Computed values

We ran RPBE on ScN (Fm-3m, #225) (shear plane (001), shear direction [110], remaining stresses zero) and found that its shear stress based on instantaneous area at a shear strain γ of 1.4% is 2.27 GPa, its shear stress based on instantaneous area at a shear strain γ of 3.5% is 5.65 GPa, its shear stress based on instantaneous area at a shear strain γ of 7% is 11.1 GPa, its shear stress based on instantaneous area at a shear strain γ of 10.5% is 16.1 GPa, its shear stress based on instantaneous area at a shear strain γ of 14% is 20.3 GPa and its shear stress based on instantaneous area at a shear strain γ of 17.5% is 23.6 GPa.